Calculated properties

When inward diffusion of O on Si/Ti-terminated TiSi₂ (C54) (131) (a < b < c, areal density 1.4 O nm⁻², inward hop from the lowest-energy on-surface site to the lowest-energy site no deeper than 2.15 Å) is calculated with RPBE on rescaled rev-vdW-DF2 geometries (remark: not checked against measurements), the energy barrier for the entire pathway, neglecting zero-point vibrational energy is 2.37 eV. We ran rev-vdW-DF2 on inward diffusion of H at the Pd(111) surface (the most weakly bound atom of an adsorbed layer of 15.1 H atoms/nm² (9 per cell), with the others left on the surface, from its most stable site up to 2.15 Å deep to that 2.15 to 4.3 Å deep) (remark: not checked against measurements) and found that its energy barrier for the entire pathway, neglecting zero-point vibrational energy is 0.19 eV, its change in the energy barrier on including zero-point energy is 0.09 eV and its kinetic prefactor (300 °C) is 3.9e+12 s⁻¹. When the ligand transfer F* + SiHCl(CH3)2 → Cl* + SiHF(CH3)2, which hands Cl to the added Zn atom (originally bonded to 5 F) on ZnF2(110) with one added ZnF2 unit (1.65 nm² cell) is calculated with rev-vdW-DF2//r2SCAN+rVV10 (remark: r2SCAN+rVV10 missed its lab check on barriers; a more strongly bound state lies off this path; the product has a lower form), the effective barrier including desorption, defined as the largest rise from any state to a later state is 0.83 eV. When the ligand transfer F* + Al(C2H5)3 → C2H5* + AlF(C2H5)2, which hands C2H5 to a top Al atom (originally bonded to 6 F) on (011̄2) surface of α-AlF₃ at its hexacoordinate site (surface unit cell of 1.92 nm²) is calculated with RPBE//r2SCAN+rVV10 (remark: r2SCAN+rVV10 missed its lab check on barriers; a higher saddle may lie on the way; a lower path may exist; a more strongly bound state lies off this path; the product has a lower form), the effective barrier including desorption, defined as the largest rise from any state to a later state is 1.29 eV.